Simulation summary

Calculations on CaAg₂SnTe₄ (I4̄2m) with GW (G0W0 from r2SCAN) yield a calculated lowest direct bandgap of 1.517 eV.

As measured, MoTe2 (P63/mmc) has a density of 7.7 g/cm³. With r2SCAN+rVV10, we obtain for MoTe₂ (P6₃mc) a mass density of 7.635 g cm⁻³, a mean nearest-neighbor separation of 2.737 angstrom, a length of lattice vector a of 3.518 angstrom, a cell parameter along the c axis of 14.25 angstrom and a mean bond length between the Mo site and its 6 nearest neighbours of 2.737 angstrom.